compound  space group  case  functional  formation energy E_f of the most favorable swap defect between two different elements [eV]
Co₄ThPr  No. 47  -  DFT-r2SCAN  -0.03
Bi₂Hg  No. 164  -  r2SCAN+rVV10  0.44
Ni₄Ca₂Ge₃P  No. 99  -  DFT-r2SCAN  1.43
eta2-AlCu  -  elements: metals  r2SCANh  0.70
kesterite SnZnAg₂S₄  -  -  DFT-r2SCAN  0.56
Bi₃OTe₃  No. 176  -  r2SCAN+rVV10  1.31
Ga₃Fe₅Si₂  No. 63  -  DFT-r2SCAN  0.26
Zr3Zn3N  Fd-3m  -  DFT-r2SCAN  3.26
ZnYCsTe₃  No. 63  -  r2SCAN+rVV10  1.93
A15 Nb3Si  Pm-3n  -  DFT-r2SCAN  0.96
BiScO4  P2/c  -  DFT-r2SCAN  0.80
SnCdAg₂Te₂Se₂  No. 1  elements: metals  DFT-r2SCAN  0.18
GaNi₄Fe₃  No. 139  -  DFT-r2SCAN  0.04
InHg₂CuSe₄  No. 8  -  DFT-r2SCAN  -0.15
MgNbOF₅·4H₂O  No. 4  -  r2SCAN+U+rVV10  1.94
Ru₃Y₂Ge₅  No. 72  -  DFT-r2SCAN  2.41